DFT results

Ga2AlInSb4 in Pmm2, +4.5% uniaxial strain along [010], other dimensions held by PET-OMat-S (machine-learned potential) → strain energy per atom 14.60 meV/atom, axial stress under uniaxial loading (tensile positive) 3.147 GPa
Ta3CN2 in Amm2, +1.5% biaxial strain in the (010) plane, other dimensions held by PBEsol → strain energy per atom 11.59 meV/atom, average in-plane stress (tensile positive) 10.56 GPa
YNbPtZn in Pm, -1% biaxial strain in the (001) plane by CHGNet 0.3.0 (machine-learned potential) (remark: doubtful: it relaxed to a cell whose proportions differ from the given one's by over 8%) → strain energy per atom 1.358 meV/atom, average in-plane stress (tensile positive) -1.204 GPa
Zn2CdGa2GeO8 in Cm, -1.5% uniaxial strain along [010] by PET-MAD-S 1.6 (machine-learned potential) → strain energy per atom 1.382 meV/atom, axial stress under uniaxial loading (tensile positive) -2.639 GPa
nitratine (NaNO3), -0.75% biaxial strain in the (11-20) plane by PBE → strain energy per atom 0.443 meV/atom, average in-plane stress (tensile positive) -0.373 GPa
WVC2 in Pmm2, +2.4% shear strain between [001] and [100] by PET-OMat-S (machine-learned potential) → strain energy per atom 3.144 meV/atom, shearing stress 4.173 GPa
Te2V2O9 in Fdd2, -1% biaxial strain in the (001) plane by PET-MAD-S 1.6 (machine-learned potential) → strain energy per atom 0.652 meV/atom, average in-plane stress (tensile positive) -0.837 GPa
cubic Rb3Bi, +0.75% uniaxial strain along [111] by PET-OMat-S (machine-learned potential) → strain energy per atom 0.147 meV/atom, axial stress under uniaxial loading (tensile positive) 0.135 GPa
Ba2PbSnO6 in P4/mmm, -0.75% biaxial strain in the (001) plane by PET-MAD-S 1.6 (machine-learned potential) → strain energy per atom 1.657 meV/atom, average in-plane stress (tensile positive) -2.360 GPa
Hf3ZrO8 in P-4m2, +0.8% biaxial strain in the (110) plane by LDA → strain energy per atom 1.800 meV/atom, average in-plane stress (tensile positive) 3.741 GPa
CaCu2O2 in I4_1/amd, +1.6% uniaxial strain along [110], other dimensions held by MACE-MPA-0 (machine-learned potential) → strain energy per atom 1.007 meV/atom, axial stress under uniaxial loading (tensile positive) 1.465 GPa
WMoO6 in Imma, +1.5% biaxial strain in the (001) plane by PET-MAD-S 1.6 (machine-learned potential) → strain energy per atom 7.215 meV/atom, average in-plane stress (tensile positive) 5.490 GPa
cristobalite-type BPO4, -0.5% uniaxial strain along [100] by PBE → strain energy per atom 0.215 meV/atom, axial stress under uniaxial loading (tensile positive) -0.607 GPa
LaAgTi2O6 in P4/mmm, +1.2% biaxial strain in the (001) plane by MACE-MPA-0+D3(BJ) (machine-learned potential) → strain energy per atom 3.354 meV/atom, average in-plane stress (tensile positive) 3.725 GPa
rock-salt SnSe in Fm-3m, +2.4% biaxial strain in the (110) plane, other dimensions held by PBE → strain energy per atom 10.76 meV/atom, average in-plane stress (tensile positive) 2.472 GPa
TaVCN in Pmm2, +1.5% uniaxial strain along [100], other dimensions held by MACE-MPA-0 (machine-learned potential) → strain energy per atom 4.316 meV/atom, axial stress under uniaxial loading (tensile positive) 9.040 GPa
w-BN in P63mc, +2.4% biaxial strain in the (0001) plane by PBE → strain energy per atom 20.00 meV/atom, average in-plane stress (tensile positive) 22.54 GPa
GeSi7 in P-43m, -0.75% biaxial strain in the (001) plane by PET-OMat-S (machine-learned potential) → strain energy per atom 1.115 meV/atom, average in-plane stress (tensile positive) -1.179 GPa
InN in F-43m, -1.5% uniaxial strain along [110] by PET-OMat-S (machine-learned potential) → strain energy per atom 1.628 meV/atom, axial stress under uniaxial loading (tensile positive) -2.245 GPa
ScAlO3 in Cm, -1% biaxial strain in the (100) plane by PBE → strain energy per atom 1.682 meV/atom, average in-plane stress (tensile positive) -2.122 GPa
AgAlO2 in P63/mmc, +3% biaxial strain in the (0001) plane by PBEsol → strain energy per atom 20.19 meV/atom, average in-plane stress (tensile positive) 9.536 GPa
Ag2Se in Fm-3m, -2.4% biaxial strain in the (001) plane by PET-OMAD-S (machine-learned potential) → strain energy per atom -1.198 meV/atom, average in-plane stress (tensile positive) 0.203 GPa
Bi2SSeTe in R3m, +1% biaxial strain in the (0001) plane by SevenNet-l3i5+D3(BJ) (machine-learned potential) → strain energy per atom 1.066 meV/atom, average in-plane stress (tensile positive) 0.591 GPa
FeCo2Ni in Cmmm, -0.5% biaxial strain in the (001) plane by EAM (force field) → strain energy per atom 0.359 meV/atom, average in-plane stress (tensile positive) -1.496 GPa